First-principles data

| compound | symmetry | system | functional | remark | largest shift of a host atom [Å] |
|---|---|---|---|---|---|
| Al5ZnSc6 | Cmmm, #65 | neutral N_{i} center, 36-atom supercell | r2SCAN | - | 0.219 |
| In3GaTe2Se2 | Pm | neutral Cu interstitial, 32-atom cell | r2SCAN+D3(BJ) | - | 0.150 |
| hexagonal Pm2O3 | - | neutral Li_{i} center, 30-atom supercell | r2SCAN | - | 0.176 |
| TaYN2O | Pmc2_1, #26 | neutral V_{N} center (site 1 of 2), 40-atom supercell | r2SCAN | - | 0.396 |
| SnAg7 | Fm-3m, #225 | neutral C_{i} center, 32-atom supercell | r2SCAN | - | 0.352 |
| ZnSiN2 | R3m | neutral Si interstitial, 28-atom cell | r2SCAN+D3(BJ) | - | 2.957 |
| Ni3PtCo2Fe2 | Pmm2, #25 | neutral O_{i} center, 32-atom supercell | r2SCAN | - | 0.203 |
| PbCoO6At | P312, #149 | neutral H_{i} center, 27-atom supercell | r2SCAN | - | 0.042 |
| Ca4BiTe2I | I4/mmm | neutral H interstitial, 32-atom cell | PBEsol | - | 0.252 |
| TiHf3C2N2 | C2/m, #12 | neutral N_{i} center, 48-atom supercell | r2SCAN | - | 0.572 |
| Ga9Fe2La | P6/mmm, #191 | neutral Ga_{i} center, 24-atom supercell | r2SCAN | doubtful: the result may have an error that comes from the set-up or the analysis | 2.228 |
| HfSTe | P2_1/m, #11 | neutral Cu_{i} center, 24-atom supercell | r2SCAN+D3(BJ) | - | 0.108 |